{"compound": "W5Co3Pt2", "space_group": "P4/mmm", "system": "+4.5% shear strain between [001] and [100]", "method": "DFT (LDA)", "density of states within about 0.2 eV of the Fermi level [states/eV per atom]": 0.632, "energy relative to the unstrained cell [meV/atom]": 17.70, "shear stress [GPa]": 9.266}
{"compound": "Fe3 In2", "space_group": "R-3m", "system": "-0.5% biaxial strain parallel to (0001)", "method": "PET-OMat-S (machine-learned potential)", "volume [Å³ per atom]": 16}
{"compound": "F4 Mg2 Ni1 O1", "space_group": "Cmc21", "method": "PBE+U", "net magnetic moment [μB per atom]": 0.2}
{"compound": "Sr", "space_group": "C2/m", "method": "PET-OMAD-S (machine-learned potential)", "shear modulus (Hill average) [GPa]": 6.22, "Young's modulus (Hill average) [GPa]": 15.85, "energy relative to the fcc structure [meV/atom]": 4.08, "Poisson's ratio (Hill average)": 0.274, "longitudinal speed of sound in a polycrystal [km/s]": 2.673, "transverse speed of sound in a polycrystal [km/s]": 1.492, "measured": "Sr (Fm-3m): longitudinal speed of sound = 2780 m/s (293 K), transverse speed of sound = 1520 m/s; Sr (fcc, Fm-3m): shear modulus = 6.08 GPa (298 K, annealed), Young's modulus = 15.69 GPa, Poisson's ratio = 0.28 (polycrystal, derived from measured elastic moduli)"}